Computed values

Na2H2S (C2/c) was studied in DFT-r2SCAN, where its static dielectric constant ε_0 equals 7.5.
Within r2SCAN+rVV10, Mo2SSeTe2 (Pm) is found to have a theoretical density of 6.762 g/cc, a mean NN distance of 2.545 Å, a length of lattice vector a of 6.148 Å, a b-axis lattice constant of 3.354 Å, a cell parameter along the c axis of 6.649 Å and a conventional-cell β of 91.30 °.
Sr4CaS5 (I4/mmm) was studied in rSCAN, where its theoretical lowest direct bandgap equals 2.902 eV.
Within DFT-r2SCAN, Y5In (P4/mmm) is found to have a density of states within about 0.2 eV of the Fermi energy of 1.318 states/eV per atom, a G_VRH of 21.59 GPa, an aggregate Young's modulus Y (VRH) of 55.57 GPa, an elastic stiffness coefficient c11 of 73.40 GPa, an elastic stiffness coefficient c12 of 17.11 GPa and an elastic stiffness coefficient c13 of 39.08 GPa.